tetragonal Al5Ru4Ni in P4/mmm | DFT (r2SCAN) | R(450 nm): 38 % | R(550 nm): 36 % | R(633 nm): 48 % | R(650 nm): 52 %
cubic Pd3S4 in Fd-3m | DFT (r2SCAN) | R(450 nm): 40 % | R(550 nm): 61 % | R(633 nm): 62 % | R(650 nm): 62 %
monoclinic Ga2Pt8Ge in C2/m | DFT (r2SCAN) | R(450 nm): 53 % | R(550 nm): 56 % | R(633 nm): 59 % | R(650 nm): 59 %
monoclinic TaSnSe2 in C2 | DFT (r2SCAN) | R(450 nm): 37 % | R(550 nm): 44 % | R(633 nm): 43 % | R(650 nm): 45 %